First-principles data

hexagonal molybdenum diselenide (0001)/cubic silver bromide (100) heterojunction by r²SCAN+rVV10 with HSE06 band edges → valence offset (film less substrate) 0.25 eV, conduction offset (film less substrate) -0.29 eV
orthorhombic lanthanum yttrium oxide (001)/cubic gallium antimonide (110) stack by r²SCAN+rVV10 → work of separation 1.38 J/m², shortest distance across 1.92 Å, interface dipole -1.84 eV
3C-SiC(110) covered by lanthanum monogermanide by r²SCAN with HSE06 band edges (remark: this method failed its lab check) → electron barrier 0.75 eV, hole barrier 1.47 eV
ZrC on c-BN(110) by r²SCAN → interface energy 3.71 J/m²
orthorhombic La2TiO5(100)/tetragonal tin monoxide (001) stack by r²SCAN+rVV10 → work of separation 0.59 J/m², shortest distance across 2.75 Å, interface dipole -0.93 eV
amorphous SiO1.45N0.36/Ga2AsP heterojunction by r²SCAN (remark: a learned potential made the glass; this method failed its lab check) → insulator density 2.407 g/cm³, insulator's optical permittivity 2.474
indium arsenide (001) covered by Sc3CoC4 by r²SCAN → interface energy -0.38 J/m²
tetragonal zinc germanium arsenide (110)/zinc-blende beryllium telluride (110) heterojunction by r²SCAN+rVV10 with HSE06 band edges (remark: not checked against measurements) → valence offset (film less substrate) 0.43 eV, conduction offset (film less substrate) -0.94 eV